formula  case  theory  remark  initial-state zinc 1s core-electron binding energy minus its mean value in the film without defects [eV]  initial-state ΔBE(Zn 1s) vs. the same atom without the defect [eV]
InGaZnO4 (amorphous, quench rate = 3 K/ps)  Zn atom (bonded to 4 O; 2.26 Å from the defect) at interstitial H (charge +1; as a hydroxyl; nearest metals Zn at 2.3 Å, Ga at 2.4 Å, Zn at 2.4 Å, In at 2.6 Å and Zn at 2.7 Å)  r²SCAN  not checked against measurements; a learned potential made the glass; without the cell's charged background, about 0.2 eV higher per unit of positive charge; with the core hole its sign may differ  -0.47  0.13